{"formula": "2H-YCuO₂", "xc": "r2SCAN", "conduction-band density of states effective mass [m₀]": 1.85, "hole DOS mass [m₀]": 12.77, "minimum energy separation to the next conduction band for states near the CBM [eV]": 0.48, "electron effective mass in the lightest direction [m₀]": 0.78, "maximum directional electron effective mass [m₀]": 0.94, "energy separation between the CBM and the opposite-spin conduction band edge [eV]": 0.00}